First-principles data

According to optB88-vdW//rev-vdW-DF2, Al(C2H5)2F* on Al-terminated Al3Ti(110) (remark: the same calculation in rev-vdW-DF2 missed its lab check; some starts fell apart, so it may be short-lived) has a surface binding energy of the adsorbate, Eb (negative if bound) of -1.43 eV and an E_f (vs. Al(s), CH4(g), HF(g), H2(g)) of -0.16 eV.
According to ωB97M-V//r2SCAN+rVV10, acetic acid adsorbed on bare Ge(100), with buckled dimers (p(2×2)) (coverage 0.78 per nm², intact) (remark: the same calculation in r2SCAN+rVV10 missed its lab check) has an adsorption energy, negative when adsorption is favourable of -1.01 eV.
At the HSE06-D3//r2SCAN+rVV10 level, SiH4 adsorbed on bare monoclinic ZrO2(001) (coverage 0.93 per nm², intact) (remark: not checked against measurements; the surface is metastable, as it has a lower form; at best metastable, as a reacted form is lower in r2SCAN+rVV10; a bond of the surface opens) shows an adsorption energy, negative when adsorption is favourable of -1.76 eV.
At the HSE06-D3//r2SCAN+rVV10 level, PCl3 adsorbed at the fluorinated (0001) face of α-Al2O3, 15.3 bridging F per square nanometre (coverage 0.73 per nm², intact) (remark: not checked against measurements) shows an adsorption energy, negative when adsorption is favourable of -0.42 eV.
At the r2SCAN+rVV10 level, Ta(NMe2)5 adsorbed on α-cristobalite SiO2(101) with 2.4 OSiMe3 and 2.4 OH per nm² (coverage 0.61 per nm², intact) (remark: not checked against measurements; one of several forms of this termination) shows an adsorption energy, negative when adsorption is favourable of -0.68 eV.
At the r2SCAN+rVV10 level, phenol adsorbed on β-Si3N4(0001) with 6.0 NH2 and 6.0 NH per nm² (coverage 0.67 per nm², intact) (remark: not checked against measurements) shows an adsorption energy, negative when adsorption is favourable of -0.78 eV.
At the rev-vdW-DF2 level, (2,4-dimethylpentadienyl)(ethylcyclopentadienyl)ruthenium adsorbed on TiN(111), with a full layer of O in the places of the next N, and H on one O in three (coverage 1.08 per nm², intact) (remark: not checked against measurements; an idealized termination) shows an adsorption energy, negative when adsorption is favourable of -1.13 eV.
At the RPBE-D3//r2SCAN+rVV10 level, C2H2 adsorbed on the clean anatase TiO2(101) surface (coverage 0.86 per nm², intact) shows an adsorption energy, negative when adsorption is favourable of -0.47 eV.
According to vdW-DF2, ZrCp(NMe2)3 adsorbed on Ir(111), with a quarter layer of O in fcc hollows (2×2) (coverage 0.98 per nm², intact) (remark: not checked against measurements) has an adsorption energy, negative when adsorption is favourable of -1.30 eV.
According to r2SCAN+rVV10//rev-vdW-DF2, O3 adsorbed on Ru(0001) precovered with 9.8 O per nm² (1.02 nm² cell) (remark: the same calculation in rev-vdW-DF2 missed its lab check on clean surfaces; an adsorbed state may be short-lived; it may split as it lands) has a surface binding energy of the adsorbate, Eb (negative if bound) of -3.03 eV.
According to rev-vdW-DF2, the aminosilane (CH3)3Si-N(CH3)2 on an otherwise adsorbate-free Ti(0001) facet (coverage 0.84 per nm², intact) (remark: the same calculation in r2SCAN+rVV10 missed its lab check; the program warned about an electronic state; at best metastable, as a reacted form is lower in r2SCAN+rVV10) has an adsorption energy, negative when adsorption is favourable of -1.16 eV.
At the HSE06-D3//r2SCAN+rVV10 level, freestanding monolayer h-BN with adsorbed N2H4 (coverage 0.74 per nm², intact) (remark: not checked against measurements) shows an adsorption energy, negative when adsorption is favourable of -0.22 eV.
At the RPBE-D3//r2SCAN+rVV10 level, atomic H adsorbed on AlN(10-10), with one OH on each top Al and one H on each top N (coverage 1.08 per nm²) (remark: not checked against measurements; the surface is metastable, as it has a lower form) shows an adsorption energy, negative when adsorption is favourable of -0.08 eV and an adsorption energy with respect to 1/2 H2(g) of 2.21 eV.
At the optB88-vdW//rev-vdW-DF2 level, SiH3N(CH3)2 adsorbed on Mo(110) (remark: the same calculation in rev-vdW-DF2 missed its lab check; some starts fell apart, so it may be short-lived) shows a surface binding energy of the adsorbate, Eb (negative if bound) of -2.87 eV and a formation energy relative to CH4(g), NH3(g), SiH4(g) and H2(g) of -1.29 eV.
At the vdW-DF2 level, SiCl4 on W(110) bearing a (2×1) half layer of O at threefold sites (coverage 0.88 per nm², intact) (remark: not checked against measurements; at best metastable, as a reacted form is lower in r2SCAN+rVV10) shows an adsorption energy, negative when adsorption is favourable of -0.41 eV.
According to r2SCAN+rVV10, BMe3 adsorbed on fluorinated monoclinic HfO2(-111), with 18.3 F per nm² (coverage 0.76 per nm², intact) (remark: not checked against measurements; the surface is metastable, as it has a lower form) has an adsorption energy, negative when adsorption is favourable of -0.43 eV.
At the rev-vdW-DF2//r2SCAN+rVV10 level, acetylacetone (enol) adsorbed on amorphous Si2N2O with 1.7 NH2, 3.4 OH and 3.4 NH per nm² (coverage 0.85 per nm², intact) (remark: not checked against measurements; one small patch, and a learned potential made the glass; the surface is metastable, as it has a lower form) shows an adsorption energy, negative when adsorption is favourable of -0.74 eV.
At the r2SCAN+rVV10 level, SF6 on Si(100)-(2×1) with each dimer atom capped by a single H (coverage 0.85 per nm², intact) (remark: not checked against measurements; at best metastable, as a reacted form is lower in r2SCAN+rVV10) shows an adsorption energy, negative when adsorption is favourable of -0.23 eV.
According to r2SCAN+rVV10, atomic Cl adsorbed on a free monolayer of WSe2 (coverage 0.66 per nm²) (remark: not checked against measurements) has an adsorption energy, negative when adsorption is favourable of -0.98 eV and an adsorption energy with respect to 1/2 Cl2(g) of 0.33 eV.
At the RPBE level, HCl on Pt(111) precovered with 0.25 ML O in fcc sites, (2×2) cell (coverage 0.94 per nm², intact) (remark: not checked against measurements; at best metastable, as a reacted form is lower in r2SCAN+rVV10) shows an adsorption energy, negative when adsorption is favourable of -0.06 eV.
According to RPBE//rev-vdW-DF2, PF3* on Si-terminated Mo3Si(110) (remark: the same calculation in rev-vdW-DF2 missed its lab check) has a surface binding energy of the adsorbate, Eb (negative if bound) of -0.87 eV and an energy of formation from HF(g), PH3(g) and H2(g) of -1.88 eV.
According to r2SCAN+rVV10, C2H4 adsorbate on 4H-SiC(0001) with a complete Si–OH termination layer (coverage 1.02 per nm², intact) (remark: not checked against measurements; an idealized termination) has an adsorption energy, negative when adsorption is favourable of -0.22 eV.
At the rev-vdW-DF2 level, H2O on clean IrO2(110) (coverage 0.83 per nm², intact) (remark: the same calculation in r2SCAN+rVV10 missed its lab check; the thin slab distorts) shows an adsorption energy, negative when adsorption is favourable of -1.72 eV.
At the r2SCAN+rVV10 level, BF3/Ni(111), clean surface (coverage 1.20 per nm², intact) (remark: this method missed its lab check) shows an adsorption energy, negative when adsorption is favourable of -0.31 eV.